tetragonal CaY2S2F4 (I4/mmm, tetragonal)
functional: DFT (r2SCAN)
cell volume per atom: 15 Å^3/atom

hexagonal Sn6GeO8 (P63mc, hexagonal)
functional: derived from HSE06, and from the study of self-trapping (r²SCAN, with the carrier's self-interaction removed), with any spin-orbit correction
theoretical E_g (incl. any SOC shift) − STH level depth: 1.73 eV